Simulation summary

| formula | symmetry | system | method | remark | result |
|---|---|---|---|---|---|
| beta-Si3N4 | P63/m | Mg incorporated on the Si sublattice complexed with a vacancy on the N sublattice, N site, CN = 3 (Si), d_avg = 1.73 Å, M = 0 μB (q = +1), 1 μB (q = 0) | HISS | one charge is never the lowest (negative U); such barriers missed their lab check, and real ones can be far lower | Marcus activation energy for electron capture by the defect in charge state +1 0.69 eV; classical hole-capture energy barrier from the crossing of the configuration-coordinate curves, initial charge 0 0.03 eV; Marcus barrier for hole capture in charge state 0 0.01 eV |
| alpha-quartz SiO2 | P3221 | Au interstitial, total spin moment of 0 μB in the +1 charge state and 1 μB in the 0 charge state | DD-r²SCAN | one charge is never the lowest (negative U); such barriers missed their lab check, and real ones can be far lower | Marcus activation energy for electron capture by the defect in charge state +1 0.36 eV |
| Si-I | - | substitutional Pd impurity complexed with the H interstitial, total spin moment of 0 μB in the +1 charge state and 1 μB in the 0 charge state | DD-r²SCAN | the carrier changes its orbital on the way; such barriers missed their lab check, and real ones can be far lower | Marcus activation energy for electron capture by the defect in charge state +1 0.77 eV |
| wurtzite AlN | P63mc | N on Al's site, net spin 1 μB at charge +1 and 0 μB at charge 0 | HISS | other motions may carry the capture; such barriers missed their lab check, and real ones can be far lower | Marcus activation energy for electron capture by the defect in charge state +1 1.22 eV |
| baddeleyite-type HfO2 | - | As incorporated on the O sublattice, O site, CN = 3 (Hf), d_avg = 2.08 Å, M = 0 μB (q = +7), 1 μB (q = +6) | DD-r²SCAN | it has rearranged away from the named sites; one charge is never the lowest (negative U); an unsure charge correction; the carrier changes its orbital on the way; one vibration describes it poorly; such barriers missed their lab check, and real ones can be far lower | Marcus activation energy for electron capture by the defect in charge state +7 0.27 eV |
| wurtzite GaN | P63mc | Sn on Ga's site next to a vacancy of Ga, net spin 3 μB at charge +1 and 2 μB at charge 0 | hybrid DFT (HSE06) | the spin is unsure; such barriers missed their lab check, and real ones can be far lower | Marcus activation energy for electron capture by the defect in charge state +1 1.31 eV; Marcus barrier for hole capture in charge state 0 0.04 eV |
| 4H-SiC | P63mc | Ni incorporated on the Si sublattice, h configuration on the Si sublattice, M(q = +1) = 1 μ_B, M(q = 0) = 2 μ_B | DD-r²SCAN | such barriers missed their lab check, and real ones can be far lower | Marcus barrier for hole capture in charge state 0 0.05 eV |
| bixbyite In2O3 | Ia-3 | Ni incorporated on the In sublattice, In site, CN = 6 (O), d_avg = 2.18 Å, M = 1 μB (q = 0), 2 μB (q = -1) | DFT (r2SCAN) | the host also self-traps holes; such barriers missed their lab check, and real ones can be far lower | Marcus barrier for hole capture in charge state -1 0.05 eV |
| baddeleyite (ZrO2) | - | Ru incorporated on the Zr sublattice, spin magnetic moments of 1 and 0 μB in charge states -3 and -4, respectively, metastable in charge state -3 | DD-r²SCAN | one charge is never the lowest (negative U); a lower electronic state was found; the carrier changes its orbital on the way; one vibration describes it poorly; the host also self-traps holes; such barriers missed their lab check, and real ones can be far lower | Marcus barrier for hole capture in charge state -4 1.75 eV |
| CuAu-type In0.5Ga0.5As | - | vacancy on the Ga sublattice, total spin moment of 0 μB in the -1 charge state and 1 μB in the -2 charge state | DFT (r2SCAN) | the spin is unsure; may be a broken-symmetry spin state; depends on the cell's size; from an extrapolated curve; such barriers missed their lab check, and real ones can be far lower | Marcus activation energy for electron capture by the defect in charge state -1 0.00 eV; Marcus barrier for hole capture in charge state -2 0.12 eV |
| alpha-Al2O3 | - | Ca incorporated on the Al sublattice, total spin moment of 2 μB in the +1 charge state and 1 μB in the 0 charge state | HISS | the carrier changes its orbital on the way; such barriers missed their lab check, and real ones can be far lower | Marcus barrier for hole capture in charge state 0 0.05 eV |
| beta-Ga2O3 | C2/m | Li incorporated on the Ga sublattice, Ga site, CN = 4 (O), d_avg = 1.84 Å, M = 2 μB (q = 0), 1 μB (q = -1) | HISS | the host also self-traps holes; such barriers missed their lab check, and real ones can be far lower | Marcus barrier for hole capture in charge state -1 0.05 eV |
| hexagonal La2O3 | P-3m1 | Mn on La's site, net spin 2 μB at charge +2 and 3 μB at charge +1 | HISS | one charge is never the lowest (negative U); the carrier changes its orbital on the way; the host also self-traps holes; such barriers missed their lab check, and real ones can be far lower | Marcus barrier for hole capture in charge state +1 0.00 eV |
| zinc blende Si0.5Ge0.5 | F-43m | B incorporated on the Ge sublattice complexed with a vacancy on the Si sublattice, ordered compound, not a random alloy, M_tot(q = -1) = 2 μB, M_tot(q = -2) = 1 μB | hybrid DFT (HSE06) | the spin is unsure; the pair isn't bound at some charges; such barriers missed their lab check, and real ones can be far lower | Marcus activation energy for electron capture by the defect in charge state -1 0.01 eV; Marcus barrier for hole capture in charge state -2 0.77 eV |
| diamond-cubic Ge | - | substitutional Se impurity, total spin moment of 0 μB in the +2 charge state and 1 μB in the +1 charge state | DD-r²SCAN | such barriers missed their lab check, and real ones can be far lower | Marcus activation energy for electron capture by the defect in charge state +2 2.38 eV; classical hole-capture energy barrier from the crossing of the configuration-coordinate curves, initial charge +1 0.29 eV; Marcus barrier for hole capture in charge state +1 0.32 eV |